Calculated properties

## HCHO(a) → HCO(a) + H(a) on Ru(0001) precovered with 1.3 2,3-dimethylbutadiene/nm², 1.59 nm² cell, dmbd: 2,3-dimethylbutadiene
RPBE//rev-vdW-DF2 results
remark: any barrier to entering the layer is left out
apparent activation barrier, referenced to the gas-phase reactant: -0.38 eV